Calculated properties

According to DFT-PBEsol, Zr$_2$TiTaSi$_8$ in P2, No. 3 (applied [100]–[010] shear of +1.12%) has a density of states within about 0.4 eV of the Fermi level of 0.258 states/eV per atom, an energy relative to the unstrained cell of 0.525 meV/atom and a shear stress of 0.996 GPa.
At the DFT (LDA) level, Ag3As in P63cm (+4.5% biaxial strain in the (0001) plane) shows a density of states within about 0.4 eV of the Fermi level of 0.245 states/eV per atom.
At the DFT (LDA) level, Zr$_3$W$_3$Al$_2$C$_4$ in P$\bar{3}$m1, No. 164 (with the lattice vectors of Ti$_3$W$_3$Al$_2$C$_4$) shows a density of states within about 0.4 eV of the Fermi level of 0.317 states/eV per atom.
At the DFT-PBE level, ZnFeNiO$_4$ in Imma, No. 74 ((100) plane strained biaxially by -1%) shows a density of states within about 0.4 eV of the Fermi level of 0.449 states/eV per atom, a largest spin moment on one atom of 1.281 μB, an energy relative to the unstrained cell of 1.726 meV/atom and a mean in-plane stress, positive in tension of -2.683 GPa.
According to DFT-PBE, PtPd in Imma, No. 74 (remark: doubtful) has a density of states within about 0.4 eV of the Fermi level of 1.612 states/eV per atom.
At the r2SCAN+rVV10 level, TiSSe in P$\bar{6}$m2, No. 187 (with the lattice vectors of MoSSe) shows a density of states within about 0.4 eV of the Fermi level of 0.367 states/eV per atom.
According to DFT-PBE, ordered SnCd$_2$Se$_{1.5}$Te$_{1.5}$ in Cm, No. 8 (with the lattice vectors of Sn$_2$Ge$_4$Se$_3$Te$_3$) has a density of states within about 0.4 eV of the Fermi level of 0.126 states/eV per atom.
At the GFN1-xTB (tight binding) level, SnZrNb2S8 in P3m1 (-0.8% biaxial strain in the (0001) plane) (remark: doubtful: it relaxed to a cell whose proportions differ from the given one's by over 8%) shows a density of states within about 0.4 eV of the Fermi level of 0.698 states/eV per atom, an energy relative to the unstrained cell of 0.528 meV/atom and a mean in-plane stress, positive in tension of -0.895 GPa.